{"compound": "CdNaO2Rb(001) surface", "space_group": "C2/c, no. 15", "system": "film thickness 7.2 Å", "method": "HSE06", "calculated smallest valence-to-conduction band gap at the same k-point [eV]": 2.544}
{"compound": "Mg5NiRh5P", "space_group": "P1", "system": "far pair", "method": "r2SCAN", "shortest Ni–Ni distance [Å]": 4.021}
{"compound": "gamma-TeO2", "space_group": "P212121", "system": "(100) surface, 4.3 Å film", "method": "HISS", "CBM depth below vacuum [eV]": 1.8}
{"compound": "Al2Hf2Ir2MnPt", "space_group": "P-4m2, no. 115", "method": "PBEsol+DMFT", "largest paramagnetic-state d-shell local moment at long times [Bohr magnetons]": 0.217, "largest instantaneous d-shell magnetic moment [Bohr magnetons]": 1.763, "effective mass enhancement": 1.089}
{"compound": "ScNi", "space_group": "Pm-3m", "system": "(110) surface, 13.3 Å film", "method": "r2SCAN", "density of states within about 0.2 eV of the Fermi energy [states/eV per atom]": 0.699}
{"compound": "ZrTi4NbN6", "space_group": "P3m1", "system": "neutral Zr-on-Ti antisite (site 1 of 4), 48-atom cell", "method": "r2SCAN", "remark": "doubtful: the cells may differ in a second way, such as a distortion that only some of them made, so their differences needn't come from the stated change", "largest atomic shift in the host crystal [Å]": 0.140}
{"compound": "Mo4Nb5(110) surface", "space_group": "I4/mmm, no. 139", "system": "film thickness 6.8 Å", "method": "r2SCAN", "surface formation energy [J/m^2]": 2.7}
{"compound": "Cr3Mn2O16VW2", "space_group": "Imm2, no. 44", "method": "r2SCAN", "remark": "not the ground state", "volume per atom [Å³/atom]": 10}
{"compound": "zinc telluride", "space_group": "R-3m, no. 166", "system": "2D sheet, 1 ML", "method": "rSCAN", "CBM depth below vacuum [eV]": 4.0, "measured": "ZnTe (zincblende, F-43m): electron affinity = 3.53 eV (300 K)"}
{"compound": "LaCuIn", "space_group": "P31m", "system": "Ga substituting for In, 1 in 9", "method": "r2SCAN", "a-axis length [Å]": 7.538, "lattice parameter c [Å]": 4.241, "⟨d_NN⟩ (dopant site, 12-fold coordination) [Å]": 3.145, "relative change in volume per atom [%]": -1.220}
{"compound": "InPd8", "space_group": "I4/mmm, no. 139", "method": "r2SCAN", "heat of formation [eV/atom]": -0.2}
{"compound": "GaRh5Y6", "space_group": "C2/m, no. 12", "system": "neutral point defect Ga_Rh (site 3 of 3), supercell of 24 atoms", "method": "HISS", "density of states within about 0.4 eV of the Fermi energy [states/eV per atom]": 0.409}